{"compound": "RuPb3O6", "space_group": "#36", "system": "neutral missing O atom (site 1 of 4), relative to the pure elements, supercell of 40 atoms", "method": "rVV10", "remark": "doubtful", "defect formation energy [eV]": 1.93}
{"compound": "Lu4SiCCl4", "space_group": "#10", "method": "rev-vdW-DF2", "mean distance from C to its 6 nearest neighbours [Å]": 2.487, "mean distance from Si to its 6 nearest neighbours [Å]": 2.696}
{"compound": "LaPdGa", "space_group": "P-6m2", "system": "In substituting for Ga, 1 in 12", "method": "r²SCAN", "density of states within about 0.4 eV of the Fermi level [states/eV per atom]": 0.710}
{"compound": "Pd3AgZn", "space_group": "#12", "system": "(001) facet, 7.0 Å thick film", "method": "HSE06", "computed band gap [eV]": 0.00}
{"compound": "AuAl", "space_group": "#62", "system": "(010) facet, 3.5 Å thick film", "method": "HSE06", "remark": "doubtful", "density of states within about 0.2 eV of the Fermi level [states/eV per atom]": 0.357}
{"compound": "Hf6NbC7", "space_group": "R-3m", "system": "neutral Hf vacancy (site 1 of 3), 42-atom cell", "method": "r²SCAN", "mean outward shift of the defect site's first shell of neighbours [Å]": 0.116, "largest shift of a host atom [Å]": 0.122}
{"compound": "TiRu5Si4", "space_group": "#123", "system": "(101) facet, 5.8 Å thick film", "method": "r2SCAN+D3(BJ)-ATM", "work function [eV]": 4.34}
{"compound": "Pb4Se3Te", "space_group": "P4/mmm", "system": "(110) surface, 9.3 Å film", "method": "HSE06", "surface energy [J/m²]": 0.23}